DFT results

r²SCAN run on Al₆CuAg₂ (No. 71) finished: N(E) within ~0.2 eV of EF = 0.282 states/eV per atom
GGA-PBEsol run on GaInFe₂Mn₄ (No. 47) finished: bulk modulus B0 = 138 GPa
GGA-PBEsol run on Ni₄HfS₄ (No. 121) finished: N(E) within ~0.2 eV of EF = 0.813 states/eV per atom, shear modulus (VRH average) = 30.13 GPa, Hill Young's modulus EH = 83.31 GPa, elastic constant C11 = 159.2 GPa, elastic constant C12 = 88.47 GPa, elastic constant C13 = 103.6 GPa
PBEsol+SOC run on PrRhSi (P4/nmm), on the lattice of PrCoSi finished: magnetization M = 0.74 μB/atom
r²SCAN+rVV10 run on Sn₃Ge₅Se₈ (No. 8), ordered Cm structure with 25% unlike-atom pairs finished: density = 5.587 g/cm³, average distance from each atom to its closest neighbor = 2.598 Å, a-axis lattice constant = 9.059 Å, length of lattice vector b = 7.865 Å, unit-cell parameter c = 11.27 Å, β (conventional cell) = 90.25 degrees
PBEsol+DMFT run on RhFeTiGe (No. 216), keeping the MnFeRhGe lattice finished: largest paramagnetic-state d-shell local moment at long times = 0.906 μ_B, max. d-shell μ_inst = 1.820 μ_B, quasi-particle mass in units of the bare band mass = 2.146
r²SCAN run on InMg₃Te₄ (No. 65) finished: average volume per atom = 27.4 Å^3/atom
MS0 run on rhombohedral cuprous ferrite finished: maximum local spin moment = 4.131 μ_B [experiment: ordered moment 4.4 μB (delafosite, for Fe)]